Simulation summary

A random atom in InGaZnO4 (amorphous) (no defects) was studied in r2SCAN ΔSCF (remark: not checked against measurements; a learned potential made the glass), where its mean Zn 2p core-level binding-energy shift over the 5 sites bonded to 5 O (relative to the Zn mean in the defect-free film) equals -0.08 eV.